Simulation summary

CuHg2AlTe4 (Pmn21), -2% uniaxial strain along [100]
functional: evGW@r2SCAN
calculated smallest direct gap: 0.590 eV
median energy of the optical transitions: 3.769 eV

Si2C3 (Imma), +2.4% biaxial strain in the (010) plane
functional: r2SCAN+D3(BJ)
remark: doubtful: the k-mesh, or the interpolation on it, may be too coarse
density of states within about 0.2 eV of the Fermi level: 0.214 states/eV per atom

Hf5Fe (C2/m), +1.5% uniaxial strain along [001]
functional: OFR2
density of states within about 0.2 eV of the Fermi level: 1.041 states/eV per atom

WV2S2Se4 (P3m1), spins ferromagnetic
functional: HSE06+D3(BJ)
net magnetic moment: 0.22 μB/atom

CaTaNO2 (I4/mcm)
functional: WC
volume: 12.1 Å³/atom

CsVCl6 (R-3m)
functional: HISS
remark: without LO-TO splitting
highest zone-center phonon frequency: 373 cm-1

CdZn3S2Se2 (Cmm2)
functional: SOGGA11-X
calculated smallest direct gap: 4.258 eV

CoSn (C2/m)
functional: DFT (r2SCAN)
density of states within about 0.2 eV of the Fermi level: 0.693 states/eV per atom
shear modulus (Hill average): 71.54 GPa
Young's modulus (Hill average): 181.7 GPa
Poisson's ratio (Hill average): 0.270
longitudinal speed of sound in a polycrystal: 4.977 km/s
transverse speed of sound in a polycrystal: 2.794 km/s

GeSb2S4 (R-3m)
functional: r2SCAN+rVV10
density: 4.687 g/cm³
mean distance to the nearest neighbour: 2.523 Å
lattice constant a: 3.452 Å
lattice constant c: 45.77 Å
shortest distance from Ge to another atom: 2.420 Å

boron trioxide-I
functional: HSE06@PBE
calculated smallest direct gap: 8.789 eV

ScBr2I (C2/m)
functional: DFT (r2SCAN)
remark: doubtful
hole mass (harmonic mean over directions): 0.843 m_e

YPd5Al2 (I4/mmm), at 15 GPa
functional: DFT (PBEsol)
volume: 14.2 Å³/atom

C6Al2Cl10N2S4 (P-1), +2% uniaxial strain along [001]
functional: DD-r2SCANH
calculated band gap: 2.54 eV

NpSbS (P4/nmm)
functional: PBEsol+SOC
calculated band gap: 0.00 eV

MoTiSe4 (C2/m), on the lattice of HfTiSe4
functional: rev-vdW-DF2
density of states within about 0.2 eV of the Fermi level: 0.758 states/eV per atom
spin polarisation near the Fermi level: 0.05 %
largest spin moment on one atom: 0.582 μB

VTi2Si3C6 (P3m1), at 2 GPa
functional: hybrid DFT (HSE06)
calculated band gap: 0.00 eV

PbCdSnTe3 (P3m1)
functional: PET-OMat-S (machine-learned potential)
volume: 32.3 Å³/atom

Ga5Al3P8 (Amm2), -2% uniaxial strain along [001]
functional: SOGGA
energy relative to the unstrained cell: 2.275 meV/atom
uniaxial stress, positive in tension: -1.732 GPa

Ta2Nb2TiN5 (P-6m2)
functional: PET-OMat-S (machine-learned potential)
volume: 10.8 Å³/atom

Y2S2Se (C2)
functional: hybrid DFT (HSE06)
density: 3.913 g/cm³
mean distance to the nearest neighbour: 2.736 Å
lattice constant a: 6.745 Å
lattice constant b: 12.55 Å
lattice constant c: 6.748 Å
β of the conventional cell: 107.6 °

LaSn2BiO6 (R-3)
functional: mBJ
calculated band gap: 1.73 eV

SnGeSe2 (P4/mmm)
functional: OFR2
energy relative to the R-3m order: 26.35 meV/atom

HfCr6P4 (P-6m2)
functional: MACE-MPA-0 (machine-learned potential)
remark: without LO-TO splitting
highest zone-center phonon frequency: 373 cm-1

Hg3Zn2S5 (I-4m2)
functional: MACE-MPA-0 (machine-learned potential)
elastic constant C44: 25.72 GPa
Poisson's ratio (Hill average): 0.344
longitudinal speed of sound in a polycrystal: 3.624 km/s
transverse speed of sound in a polycrystal: 1.767 km/s
elastic Debye temperature: 204.6 K

LiAg2SbSe4 (I-4)
functional: GW (G₀W₀@r2SCAN)
calculated band gap: 1.17 eV

Hf4TeSe3 (C2), +1.6% biaxial strain in the (010) plane, other dimensions held
functional: SCAN+rVV10
energy relative to the unstrained cell: 9.929 meV/atom
mean in-plane stress, positive in tension: 4.783 GPa

ZrTa2Mo2C5 (C2/m)
functional: DFT (r2SCAN)
volume: 11.3 Å³/atom

W3VS8 (P-6m2)
functional: rev-vdW-DF2
net magnetic moment: 0.06 μB/atom

Sn3Ge12Si (R3m), +1.6% biaxial strain in the (0001) plane
functional: hybrid DFT (HSE06)
remark: doubtful
energy relative to the unstrained cell: 6.142 meV/atom

Mn2Zn5Ga (Pbam)
functional: DFT (PBEsol)
longitudinal speed of sound in a polycrystal: 4.937 km/s
transverse speed of sound in a polycrystal: 2.791 km/s
elastic Debye temperature: 391.7 K

C2H5F6N2Bi (P21/c)
functional: PET-MAD-S 1.6+D3(BJ) (machine-learned potential)
lowest optical phonon at the zone centre (negative if imaginary): 32.10 cm⁻¹

FeCoNi4 (P21/m)
functional: DFT (PBEsol)
net magnetic moment: 1.11 μB/atom